Calculated properties

We ran GGA-PBEsol on barium disilicide(11$\bar{2}$0) in #191 (8.2 Å thick film) and found that its electron work function is 3.22 eV.
We ran r²SCAN on TaNbAl$_{6}$(010) in #12 (3.8 Å thick film) and found that its electron work function is 4.28 eV.
We ran GGA-PBEsol on ZrTiSi$_{2}$(010) in #11 (3.7 Å thick film) and found that its electron work function is 4.06 eV.
When MnNiTe$_{2}$(10$\bar{1}$0) in #164 (6.9 Å thick film) is calculated with GGA-PBEsol, the electron work function is 4.57 eV.